Formula	Case	Theory	Remark	Result
Ga impurity at the bcc-Mo Σ19(116)[1-10] STGB	A = 0.61 nm² per solute	r2SCAN	not checked against measurements	segregation energy to the free surface, referenced to a substitutional solute in bulk Mo, most favourable site on either fracture surface (negative favours segregation) -1.85 eV
(Sr, Ta):HfO2, antipolar orthorhombic Pbca, Sr/(all cations) = 6.25%, Ta/(all cations) = 12.5%	fully relaxed, single Hf26Ta4Sr2O64 SQS	r²SCAN+rVV10	-	CN_eff(O) 3.3; mean bond length around O 2.121 angstrom
β-Si3N4(0001) with 6.0 Cl and 6.0 NH per nm²	etch step (*N)2(*NH)SiCl + H2O(g) → (*N)(*NH)SiCl(OH) + *NH (H2O breaking the Si-N back bond (to *N)), 1.50 nm² cell	HSE06-D3(BJ)//r²SCAN+rVV10	r2SCAN+rVV10 missed its lab check on barriers	forward barrier from the adsorbed state 2.40 eV; transition-state energy relative to the separated reactants 2.24 eV; reverse barrier 1.63 eV
free-standing (001) slab of tetragonal (P42/nmc) HfO2 with 6 cation layers	4 adsorbed H2O per face per 25 Å² surface unit cell, indices based on a 3.6 × 3.6 × 5.2 Å unit cell	PBEsol on r²SCAN+rVV10 geometries	the same calculation in r2SCAN+rVV10 missed its lab check; the bare film is only metastable; it may have no barrier to the lower form; only metastable	[E(slab + n H2O) − E(bare slab) − n E(H2O)]/n -0.967 eV